| Crystal | Symmetry | System | Functional | Result |
|---|---|---|---|---|
| YRh4B4 | P42/nmc, no. 137 | sulfur atom occupying a boron lattice site, 1/16 substitution | DFT-r2SCAN | DOS near EF (about ±0.4 eV) 0.361 states/eV per atom |
| La2Pd4Ge3Si | P-4m2, no. 115 | neutral lanthanum monovacancy, 30-atom simulation cell | DFT-HSE06 | DOS near EF (about ±0.4 eV) 0.402 states/eV per atom |
| Hf4Ru7Ge6 | Im-3m | neutral Ru-on-Hf antisite, 34-atom cell | DFT-PBEsol | DOS near EF (about ±0.4 eV) 0.688 states/eV per atom |
| TaMoS2Se2 | P3m1, no. 156 | iodine atom occupying a selenium lattice site (site 1 of 4), 1/12 substitution | rVV10 | DOS near EF (about ±0.4 eV) 0.492 states/eV per atom |
| Hf4Ti3CN6 | R3m | S substituting for N (site 2 of 6), 16.7% S | r²SCAN+SOC | DOS near EF (about ±0.4 eV) 0.370 states/eV per atom |
| Ba2Pd6SnSb | C2/m, no. 12 | neutral palladium monovacancy (site 1 of 2), 30-atom simulation cell | DFT-HSE06 | DOS near EF (about ±0.4 eV) 0.331 states/eV per atom |
| 1T-PdSe2 | P-3m1 | neutral Pd-on-Se antisite, 27-atom cell | DFT-HSE06 | DOS near EF (about ±0.4 eV) 0.299 states/eV per atom |
| Ba3Al5 | P63/mmc, no. 194 | - | DFT-PBEsol | DOS near EF (about ±0.4 eV) 0.498 states/eV per atom |
| Cu2HgGeSe2Te2 | Fmm2 | neutral Se-on-Ge antisite, 32-atom cell | DFT (LDA) | DOS near EF (about ±0.4 eV) 0.237 states/eV per atom |
| Rh2Ni2AsP | P4mm, no. 99 | antimony atom occupying an arsenic lattice site, 1/4 substitution | DFT-PBEsol | DOS near EF (about ±0.4 eV) 0.241 states/eV per atom |
| MnIrPt2 | P4/mmm | neutral Mn-on-Ir antisite, 32-atom cell | r²SCAN+rVV10 | DOS near EF (about ±0.4 eV) 0.731 states/eV per atom; spin polarization near the Fermi level 3.06 %; largest atomic spin magnetic moment 4.059 μ_B |
| Hf6NbC7 | R-3m, no. 166 | neutral carbon monovacancy (site 1 of 4), 42-atom simulation cell | DFT-HSE06 | DOS near EF (about ±0.4 eV) 0.144 states/eV per atom |